According to LDA, B2 AlPd in Pm-3m has a density of states within about 0.4 eV of the Fermi energy of 0.321 states/eV per atom.

At the PBEsol level, SnAg2STe2 in Cmc2_1 shows a volume per atom of 29.1 Å^3/atom.

According to optB88-vdW, a neutral Sc-on-In antisite defect (site 3 of 3) in GaIn6ScN8 in C2/m (32-atom cell, from the pure elements) (remark: doubtful: it includes the strain energy of another functional's geometry) has a formation energy of -4.85 eV.

At the PBEsol level, germanium diselenide in I-42d shows a calculated widest DOS gap near the Fermi level E_F of 1.352 eV and a calculated gap between the highest occupied and lowest unoccupied levels of 1.352 eV. In the lab, GeSe2 (amorphous) shows an optical gap of 2.24 eV (298 K, approximate).

At the LDA level, a neutral Be-site vacancy (10-fold site) in Zr2Be17 in R-3m (38-atom cell) shows a density of states within about 0.4 eV of the Fermi energy of 0.191 states/eV per atom.

According to r²SCAN, UReO6 in P4/mmm has a volume per atom of 15.6 Å^3/atom.

At the r²SCAN level, CuLaBaS3 in Cmcm shows a volume per atom of 25.2 Å^3/atom.

According to HSE12, a (010) slab of Sn2SrSe3 (about 11 Å thick (on the ordered crystal's own axes), with Te for the outermost Se) has an electron affinity χ of 3.61 eV.

According to r²SCAN, Sb incorporated on the Ag sublattice in Ag3NO3Se in R3c (1 in 12) has an energy of substitution of 0.87 eV.

At the rev-vdW-DF2 level, the (001) surface of La2PtPd2 in Immm (12.1 Å film) shows a density of states within about 0.2 eV of the Fermi energy of 0.727 states/eV per atom.

At the SevenNet-0 (machine-learned potential) level, MnAgSe2 in P-3m1 shows an E_form of -0.21 eV per atom.

According to r²SCAN, CuAgMg in P4/nmm has a density of states within about 0.4 eV of the Fermi energy of 0.267 states/eV per atom.